First-principles data

Task: estimate the PBEsol+SOC result for Na2AlInH8 [Amm2] (remark: doubtful: it includes the strain energy of another functional's geometry).
Answer: formation energy 0.0 eV atom⁻¹